DFT results

| Compound | Space group | Case | Functional | Result |
|---|---|---|---|---|
| Ga2CS | P3m1 | +1.2% isotropic strain within the (10-10) plane | DFT (LDA) | energy relative to the unstrained cell 2.803 meV/atom; mean in-plane stress, positive in tension 2.413 GPa |
| BaCaF4 | R-3m | -0.75% isotropic strain within the (11-20) plane | MACE-MPA-0 (machine-learned potential) | energy relative to the unstrained cell 0.518 meV/atom; mean in-plane stress, positive in tension -0.640 GPa |
| stannite-type CZGeSe | - | -1.5% isotropic strain within the (001) plane | PET-OMAD-S (machine-learned potential) | energy relative to the unstrained cell 2.369 meV/atom; mean in-plane stress, positive in tension -1.188 GPa |
| Au10InBi | C2 | -1.5% isotropic strain within the (100) plane | PET-OMat-S (machine-learned potential) | energy relative to the unstrained cell 2.214 meV/atom; mean in-plane stress, positive in tension -1.282 GPa |
| W3MoSe8 | Pmm2 | +4.5% biaxial strain in the (010) plane, other dimensions held | PET-OMAD-S+D3(BJ) (machine-learned potential) | energy relative to the unstrained cell 57.29 meV/atom; mean in-plane stress, positive in tension 9.862 GPa |
| Zr3Cu | Pm-3m | -1.5% uniaxial deformation along [111], cell otherwise fixed | PET-OMat-S (machine-learned potential) | energy relative to the unstrained cell 1.769 meV/atom; uniaxial stress, positive in tension -1.959 GPa |
| PdNiSi2 | P2_1/m | +2% biaxial (001) strain at constant perpendicular cell length | MACE-MPA-0 (machine-learned potential) | energy relative to the unstrained cell 10.64 meV/atom; mean in-plane stress, positive in tension 5.958 GPa |
| TiSi3O8 | R3m | +1.12% [0001]/[1-100] shear strain | DFT (LDA) | energy relative to the unstrained cell 0.202 meV/atom; shear stress 0.319 GPa |
| BaSrP4O12 | P2/m | +2.25% shear strain between [100] and [010] | optB88-vdW | energy relative to the unstrained cell 2.162 meV/atom; shear stress 2.633 GPa |
| wurtzite cadmium(II) selenide | - | -0.8% isotropic strain within the (0001) plane | DFT (PBEsol) | energy relative to the unstrained cell 1.089 meV/atom; mean in-plane stress, positive in tension -0.669 GPa |
| Zn5S4Se | R3m | +1% uniaxial deformation along [1-100], cell otherwise fixed | Stillinger-Weber (force field) | energy relative to the unstrained cell 0.735 meV/atom; uniaxial stress, positive in tension 1.172 GPa |
| Zn4SnGeSi2N8 | P1 | -2% isotropic strain within the (001) plane | DFT (PBE) | energy relative to the unstrained cell 9.920 meV/atom; mean in-plane stress, positive in tension -6.773 GPa |